Computed values

* Y- and Ta-codoped o-HfO2 (Pca2₁), Y at 6.25% and Ta at 6.25% of the cation sublattice, clamped to the polar phase's (001) plane at +2% biaxial strain, in its own lowest orientation, one quasi-random Hf28Y2Ta2O64 cell: r2SCAN+rVV10 ECN of Y 6.7, average bond length l_av of Y 2.271 angstrom, ECN of Hf 6.6, average bond length l_av of Hf 2.139 angstrom, ECN of Ta 6.3, average bond length l_av of Ta 2.045 angstrom